Calculated properties

SCAN+rVV10 run on In2PAs (R-3m) finished: ΔEf = -0.18 eV per atom